N12-SX run on ordered Hg0.5Zn0.5S, (110) film, about 8 Å thick (on the ordered crystal's own axes), with Se for the outermost S finished: computed band-gap energy = 2.42 eV
GGA-PBEsol run on tetragonal Ga3Mn2(110) surface (#83), 8.5 Å film finished: computed band-gap energy = 0.00 eV